| Compound | Symmetry | Case | Functional | Remark | Result |
|---|---|---|---|---|---|
| theta-alumina | #12 | Co(i), in the most stable geometry along its diffusion pathway | r2SCAN meta-GGA | a rival form or path lies close; the supercell may bias an open shell's anisotropy; not checked against measurements | lowest principal value of the force dipole tensor at defect charge q = 0 (positive when it dilates the crystal) 6.5 eV; P2 (q = 0), elastic dipole tensor eigenvalue with P1 ≤ P2 ≤ P3 (positive for expansion) 18.3 eV; elastic dipole tensor, max. principal value (q = 0, > 0 for expansion) 21.2 eV |
| w-aluminum nitride | - | B(Al)-Sc(Al), ground-state configuration in each charge state | r2SCAN meta-GGA | not checked against measurements | minimum principal component of the elastic dipole tensor, charge state +1, Fermi level at the valence band maximum (positive for expansion) -3.2 eV; middle eigenvalue of the elastic dipole tensor, charge state +1, EF at the valence band maximum (positive for lattice expansion) 3.9 eV; largest principal value of the elastic dipole tensor in charge state +1 with the Fermi level at the VBM (positive for lattice expansion) 9.3 eV |
| zinc-blende gallium phosphide | #216 | Cd(Ga)-V(P), ground-state configuration in each charge state | HSE06 hybrid DFT | not checked against measurements | lowest principal value of the force dipole tensor at defect charge q = 0 (positive when it dilates the crystal) -8.9 eV; P2 (q = 0), elastic dipole tensor eigenvalue with P1 ≤ P2 ≤ P3 (positive for expansion) -2.9 eV; elastic dipole tensor, max. principal value (q = 0, > 0 for expansion) -2.9 eV |
| HfZrO4 | Pc | Ga on Hf's site next to W on Hf's site, an ordered alloy, in its lowest form at each charge | DD-r2SCAN | the supercell may bias an open shell's anisotropy; not checked against measurements | minimum principal component of the elastic dipole tensor, charge state -1, Fermi level at the valence band maximum (positive for expansion) -6.4 eV; middle eigenvalue of the elastic dipole tensor, charge state -1, EF at the valence band maximum (positive for lattice expansion) -6.1 eV; largest principal value of the elastic dipole tensor in charge state -1 with the Fermi level at the VBM (positive for lattice expansion) -0.7 eV |
| diamond-cubic Ge | Fd-3m | Pt on Ge's site, in its lowest form at each charge | DD-r2SCAN | the spin is unsure | lowest principal value of the force dipole tensor at defect charge q = 0 (positive when it dilates the crystal) -4.6 eV; P2 (q = 0), elastic dipole tensor eigenvalue with P1 ≤ P2 ≤ P3 (positive for expansion) -4.6 eV; elastic dipole tensor, max. principal value (q = 0, > 0 for expansion) 7.3 eV |
| monoclinic hafnium oxide | #14 | Ba(Hf)-Ba(Hf), ground-state configuration in each charge state | HSE06 hybrid DFT | not checked against measurements | minimum principal component of the elastic dipole tensor, charge state -4, Fermi level at the valence band maximum (positive for expansion) 10.8 eV; middle eigenvalue of the elastic dipole tensor, charge state -4, EF at the valence band maximum (positive for lattice expansion) 44.5 eV; largest principal value of the elastic dipole tensor in charge state -4 with the Fermi level at the VBM (positive for lattice expansion) 50.6 eV |
| anatase (titanium dioxide) | - | K(i), in the most stable geometry along its diffusion pathway | HSE06 hybrid DFT | not checked against measurements | minimum principal component of the elastic dipole tensor, charge state +1, Fermi level at the valence band maximum (positive for expansion) 4.4 eV; middle eigenvalue of the elastic dipole tensor, charge state +1, EF at the valence band maximum (positive for lattice expansion) 23.2 eV; largest principal value of the elastic dipole tensor in charge state +1 with the Fermi level at the VBM (positive for lattice expansion) 32.2 eV |
| alpha-quartz silica | #154 | Ga(Si)-S(O), ground-state configuration in each charge state | DD-r2SCAN | the supercell may bias an open shell's anisotropy; not checked against measurements | lowest principal value of the force dipole tensor at defect charge q = 0 (positive when it dilates the crystal) 1.3 eV; P2 (q = 0), elastic dipole tensor eigenvalue with P1 ≤ P2 ≤ P3 (positive for expansion) 4.7 eV; elastic dipole tensor, max. principal value (q = 0, > 0 for expansion) 10.2 eV |
| cubic yttrium oxide | #206 | Ge(Y)-V(O), ground-state configuration in each charge state | r2SCAN meta-GGA | not checked against measurements | minimum principal component of the elastic dipole tensor, charge state -1, Fermi level at the valence band maximum (positive for expansion) -2.2 eV; middle eigenvalue of the elastic dipole tensor, charge state -1, EF at the valence band maximum (positive for lattice expansion) -0.4 eV; largest principal value of the elastic dipole tensor in charge state -1 with the Fermi level at the VBM (positive for lattice expansion) 8.9 eV |
| cassiterite (tin dioxide) | - | Al(Sn)-Al(Sn), ground-state configuration in each charge state | HSE06 hybrid DFT | the pair may not be bound; not checked against measurements | minimum principal component of the elastic dipole tensor, charge state -2, Fermi level at the valence band maximum (positive for expansion) -26.3 eV; middle eigenvalue of the elastic dipole tensor, charge state -2, EF at the valence band maximum (positive for lattice expansion) -16.7 eV; largest principal value of the elastic dipole tensor in charge state -2 with the Fermi level at the VBM (positive for lattice expansion) -15.7 eV |
| 4H-SiC | P63mc | C on Si's site next to Ti on Si's site, in its lowest form at each charge | HSE06 hybrid DFT | not checked against measurements | minimum principal component of the elastic dipole tensor, charge state -1, Fermi level at the valence band maximum (positive for expansion) -8.9 eV; middle eigenvalue of the elastic dipole tensor, charge state -1, EF at the valence band maximum (positive for lattice expansion) -5.3 eV; largest principal value of the elastic dipole tensor in charge state -1 with the Fermi level at the VBM (positive for lattice expansion) 0.5 eV |
| β-gallium oxide | - | S(O)-O(i), ground-state configuration in each charge state | r2SCAN meta-GGA | not checked against measurements | lowest principal value of the force dipole tensor at defect charge q = 0 (positive when it dilates the crystal) 19.1 eV; P2 (q = 0), elastic dipole tensor eigenvalue with P1 ≤ P2 ≤ P3 (positive for expansion) 21.4 eV; elastic dipole tensor, max. principal value (q = 0, > 0 for expansion) 29.8 eV |
| monoclinic zirconia | - | Si(Zr)-Sr(Zr), ground-state configuration in each charge state | r2SCAN meta-GGA | not checked against measurements | minimum principal component of the elastic dipole tensor, charge state -2, Fermi level at the valence band maximum (positive for expansion) 15.6 eV; middle eigenvalue of the elastic dipole tensor, charge state -2, EF at the valence band maximum (positive for lattice expansion) 22.3 eV; largest principal value of the elastic dipole tensor in charge state -2 with the Fermi level at the VBM (positive for lattice expansion) 30.8 eV |
| sinoite (disilicon dinitride oxide) | - | B(Si)-P(Si), ground-state configuration in each charge state | r2SCAN meta-GGA | not checked against measurements | lowest principal value of the force dipole tensor at defect charge q = 0 (positive when it dilates the crystal) -11.8 eV; P2 (q = 0), elastic dipole tensor eigenvalue with P1 ≤ P2 ≤ P3 (positive for expansion) -7.6 eV; elastic dipole tensor, max. principal value (q = 0, > 0 for expansion) 2.6 eV |
| rutile germanium dioxide | #136 | Au(i), in the most stable geometry along its diffusion pathway | r2SCAN meta-GGA | not checked against measurements | minimum principal component of the elastic dipole tensor, charge state +3, Fermi level at the valence band maximum (positive for expansion) 32.6 eV; middle eigenvalue of the elastic dipole tensor, charge state +3, EF at the valence band maximum (positive for lattice expansion) 43.2 eV; largest principal value of the elastic dipole tensor in charge state +3 with the Fermi level at the VBM (positive for lattice expansion) 46.6 eV |
| rock-salt magnesium oxide | - | Sc(Mg)-V(Mg), ground-state configuration in each charge state | DD-r2SCAN | the supercell may bias an open shell's anisotropy; not checked against measurements | minimum principal component of the elastic dipole tensor, charge state +1, Fermi level at the valence band maximum (positive for expansion) 5.4 eV; middle eigenvalue of the elastic dipole tensor, charge state +1, EF at the valence band maximum (positive for lattice expansion) 7.6 eV; largest principal value of the elastic dipole tensor in charge state +1 with the Fermi level at the VBM (positive for lattice expansion) 8.5 eV |